First-principles data

According to DD-r²SCAN, B on the Si site adjacent to Ga on the Si site (B<sub>Si</sub>–Ga<sub>Si</sub>) in 4H-carborundum (most stable geometry for each charge state) (remark: not checked against measurements) has an E(0/-1) - E<sub>VBM</sub> of 0.63 eV, a d(E<sub>T</sub> − E<sub>V</sub>)/dp, 0/-1 level of -5 meV/GPa and a pressure derivative of the (0/-1) level depth below the conduction-band minimum of 8 meV/GPa.
According to HISS, a vacant Al site (Va<sub>Al</sub>) in rhombohedral perovskite lanthanum aluminum oxide (net spin moment: 2 μB for charge +1, 1 μB for charge 0, metastable defect configuration for charge 0) (remark: the same atoms are lower as another defect; this method missed its lab check) has an E(+1/0) - E<sub>VBM</sub> of 1.19 eV and an E<sub>CBM</sub> - E(+1/0) of 4.97 eV.
According to HISS, C on the Si site adjacent to an interstitial H atom (C<sub>Si</sub>–H<sub>i</sub>) in zinc-blende Si<sub>0.5</sub>Ge<sub>0.5</sub> (ordered compound, not a random alloy, M<sub>tot</sub>(q = +1) = 0 μB, M<sub>tot</sub>(q = 0) = 1 μB) (remark: the same atoms are lower as another defect; this method missed its lab check) has an E(+1/0) - E<sub>VBM</sub> of 0.27 eV and an E<sub>CBM</sub> - E(+1/0) of 1.08 eV.
At the DD-r²SCAN level, Tc on Ge's site in rutile GeO2 in P42/mnm (net spin 1 μB at charge +2 and 2 μB at charge +1) shows an E(+2/+1) - E<sub>VBM</sub> of 0.87 eV and an E<sub>CBM</sub> - E(+2/+1) of 4.13 eV.